Calculated properties

TiSeTe (P-3m1) (on the lattice of MoSeTe) was studied in PBE+D3(BJ), where its average nearest-neighbor distance ⟨dNN⟩ equals 2.592 Å and its average Ti-site bond length (6 nearest neighbors) equals 2.640 Å.

Within DFT (PBEsol), W₃AlC₂ (P6₃/mmc, No. 194) (+2.25% shear, axes [112̄0] and [0001]) is found to have an average nearest-neighbor distance ⟨dNN⟩ of 2.218 Å, a minimum first-shell coordination distance d_min of C of 2.094 Å and a maximum distance from C to its first-shell neighbors of 2.183 Å.

Within rev-vdW-DF2, Sc₃AlB₂N₆ (Amm2, No. 38) (in the unit cell of Ga₃AlB₂N₆) is found to have an average nearest-neighbor distance ⟨dNN⟩ of 1.623 Å and an average Sc-site bond length (3 nearest neighbors) of 1.877 Å.

Within DFT (PBE), YSi2NbO8 (I-4m2) (on the lattice of ScSi2NbO8) is found to have an average nearest-neighbor distance ⟨dNN⟩ of 1.700 Å and an average Y-site bond length (8 nearest neighbors) of 2.250 Å.

Within DFT (PBEsol), a two-dimensional structure of ordered PtS₀.₅Se₁.₅ (isotropic in-plane strain of -2%) is found to have an average nearest-neighbor distance ⟨dNN⟩ of 2.428 Å, a vertical distance between the top and bottom atoms of 2.758 Å, a minimum first-shell coordination distance d_min of S of 2.372 Å and a maximum distance from S to its first-shell neighbors of 2.385 Å.

TaSSe (P3m1) (on the lattice of HfSSe) was studied in PBE+D3(BJ), where its average nearest-neighbor distance ⟨dNN⟩ equals 2.566 Å and its average Ta-site bond length (6 nearest neighbors) equals 2.586 Å.

Y2GeSiO7 (Cm) (+1% biaxial strain in the (010) plane, other dimensions held) was studied in DFT (PBE), where its average nearest-neighbor distance ⟨dNN⟩ equals 1.803 Å, its minimum first-shell coordination distance d_min of Ge equals 1.762 Å and its maximum distance from Ge to its first-shell neighbors equals 1.774 Å.

Within DFT (PBE), Li4NbO4 (I4/m) (+1.5% uniaxial strain along [100], other dimensions held) is found to have an average nearest-neighbor distance ⟨dNN⟩ of 1.955 Å, a minimum first-shell coordination distance d_min of O of 1.953 Å and a maximum distance from O to its first-shell neighbors of 2.085 Å.

Within DFT (PBEsol), ordered Ga₀.₅Al₀.₅N (Cm, No. 8) (uniaxially strained by +1% along [010], zero transverse strain) is found to have an average nearest-neighbor distance ⟨dNN⟩ of 1.910 Å, a minimum first-shell coordination distance d_min of Ga of 1.942 Å and a maximum distance from Ga to its first-shell neighbors of 1.967 Å.

Within DFT (PBEsol), LuAl₃O₆ (R3, No. 146) (in the unit cell of GaAl₃O₆) is found to have an average nearest-neighbor distance ⟨dNN⟩ of 1.854 Å and an average Lu-site bond length (6 nearest neighbors) of 2.175 Å.

ordered AlAs₀.₅Sb₀.₅ (F4̄3m, No. 216) ((001) plane strained biaxially by -1.5%, remaining dimensions unchanged) was studied in DFT (PBEsol), where its average nearest-neighbor distance ⟨dNN⟩ equals 2.505 Å, its minimum first-shell coordination distance d_min of Al equals 2.470 Å and its maximum distance from Al to its first-shell neighbors equals 2.613 Å.

gamma-Ni₂SiO₄ ((111) plane strained biaxially by +2.4%, remaining dimensions unchanged) was studied in DFT (PBEsol), where its average nearest-neighbor distance ⟨dNN⟩ equals 1.795 Å, its minimum first-shell coordination distance d_min of Si equals 1.682 Å and its maximum distance from Si to its first-shell neighbors equals 1.684 Å.

Within DFT (LDA), PdNi₂Si₃ (P4mm, No. 99) (uniaxially strained by +2% along [100], zero transverse strain) is found to have an average nearest-neighbor distance ⟨dNN⟩ of 2.320 Å, a minimum first-shell coordination distance d_min of Pd of 2.401 Å and a maximum distance from Pd to its first-shell neighbors of 2.780 Å.

Within DFT (PBEsol), a two-dimensional structure of Bi₃SbS₆ is found to have an average nearest-neighbor distance ⟨dNN⟩ of 2.707 Å, a vertical distance between the top and bottom atoms of 6.576 Å, a unit-cell edge length a of 3.952 Å, a b-axis length of 6.870 Å and an average distance from the S site to its first coordination shell of 2.818 Å.

Within DFT (PBEsol), MoCrSb₄ (P2/m, No. 10) ((001) plane strained biaxially by -1.5%, remaining dimensions unchanged) is found to have an average nearest-neighbor distance ⟨dNN⟩ of 2.657 Å, a minimum first-shell coordination distance d_min of Cr of 2.644 Å and a maximum distance from Cr to its first-shell neighbors of 2.665 Å.

A two-dimensional structure of NbS₂ was studied in DFT (PBE), where its average nearest-neighbor distance ⟨dNN⟩ equals 2.483 Å, its vertical distance between the top and bottom atoms equals 3.121 Å, its unit-cell edge length a equals 3.345 Å and its average S-site bond length (3 nearest neighbors) equals 2.483 Å.

Within DFT (r2SCAN), Th₂Cu (I4/mcm, No. 140) (in the unit cell of Th₂Au) is found to have an average nearest-neighbor distance ⟨dNN⟩ of 3.122 Å and an average Cu-site bond length (10 nearest neighbors) of 3.145 Å.

ordered Pt₂Ge₀.₂₅Si₀.₇₅ (Pm, No. 6) (in the unit cell of Ni₈GeSi₃) was studied in DFT (PBEsol), where its average nearest-neighbor distance ⟨dNN⟩ equals 2.283 Å and its average Pt-site bond length (13 nearest neighbors) equals 2.544 Å.

Within DFT (LDA), NbGe₂ (I4/mmm, No. 139) (in the unit cell of NbSi₂) is found to have an average nearest-neighbor distance ⟨dNN⟩ of 2.663 Å and an average Ge-site bond length (10 nearest neighbors) of 2.679 Å.

Within DFT (LDA), PdGeAs (F4̄3m, No. 216) (in the unit cell of NiGeAs) is found to have an average nearest-neighbor distance ⟨dNN⟩ of 2.463 Å and an average Pd-site bond length (8 nearest neighbors) of 2.463 Å.

Ir2CoNiSi4 (Pm) (+1.8% shear strain between [001] and [010]) was studied in DFT (PBE), where its average nearest-neighbor distance ⟨dNN⟩ equals 2.347 Å, its minimum first-shell coordination distance d_min of Si equals 2.306 Å and its maximum distance from Si to its first-shell neighbors equals 2.779 Å.

Within DFT (PBEsol), Co₂Ni₂GeSi₃ (Pm, No. 6) ((100) plane strained biaxially by -4.5%, remaining dimensions unchanged) is found to have an average nearest-neighbor distance ⟨dNN⟩ of 2.221 Å, a minimum first-shell coordination distance d_min of Si of 2.196 Å and a maximum distance from Si to its first-shell neighbors of 2.590 Å.

Within DFT (r2SCAN), Nb₃W₃C₅ (Cm, No. 8) ((001) plane strained biaxially by +1.6%, remaining dimensions unchanged) is found to have an average nearest-neighbor distance ⟨dNN⟩ of 2.114 Å, a minimum first-shell coordination distance d_min of Nb of 2.080 Å and a maximum distance from Nb to its first-shell neighbors of 2.311 Å.

Sc₂PtCdZn₂ (Amm2, No. 38) (+2.4% shear, axes [100] and [010]) was studied in DFT (PBEsol), where its average nearest-neighbor distance ⟨dNN⟩ equals 2.676 Å, its minimum first-shell coordination distance d_min of Zn equals 2.556 Å and its maximum distance from Zn to its first-shell neighbors equals 3.174 Å.

HfSi5N8 (I-4) (on the lattice of GeSi5N8) was studied in DFT (PBEsol), where its average nearest-neighbor distance ⟨dNN⟩ equals 1.728 Å and its average Hf-site bond length (4 nearest neighbors) equals 1.947 Å.

Within DFT (PBEsol), RuPbS4 (Cmmm) (on the lattice of RuPtS4) is found to have an average nearest-neighbor distance ⟨dNN⟩ of 2.258 Å and an average Pb-site bond length (6 nearest neighbors) of 2.444 Å.

A sheet of V2Se3S was studied in DFT (PBE), where its average nearest-neighbor distance ⟨dNN⟩ equals 2.440 Å, its vertical distance between the top and bottom atoms equals 3.210 Å, its unit-cell edge length a equals 6.622 Å and its average V-site bond length (6 nearest neighbors) equals 2.464 Å.

Ti₂N₂O (Cmc2₁, No. 36) (+2.4% shear, axes [100] and [001]) was studied in DFT (PBE), where its average nearest-neighbor distance ⟨dNN⟩ equals 1.859 Å, its minimum first-shell coordination distance d_min of Ti equals 1.825 Å and its maximum distance from Ti to its first-shell neighbors equals 1.933 Å.

Within DFT (PBE), ZnSiN₂ (R3m, No. 160) (in the unit cell of ZnGeN₂) is found to have an average nearest-neighbor distance ⟨dNN⟩ of 1.836 Å and an average Si-site bond length (4 nearest neighbors) of 1.898 Å.

Nb₄InC₃ (P6₃/mmc, No. 194) (uniaxially strained by +1.6% along [0001], zero transverse strain) was studied in DFT (PBEsol), where its average nearest-neighbor distance ⟨dNN⟩ equals 2.301 Å, its minimum first-shell coordination distance d_min of C equals 2.155 Å and its maximum distance from C to its first-shell neighbors equals 2.252 Å.

YBi (Fm3̄m, No. 225) (in the unit cell of YSb) was studied in DFT (PBEsol), where its average nearest-neighbor distance ⟨dNN⟩ equals 3.059 Å and its average Bi-site bond length (6 nearest neighbors) equals 3.059 Å.

ZrAuSiAs (P4/nmm, No. 129) (in the unit cell of ZrCuSiAs) was studied in DFT (PBEsol), where its average nearest-neighbor distance ⟨dNN⟩ equals 2.612 Å and its average Au-site bond length (8 nearest neighbors) equals 2.671 Å.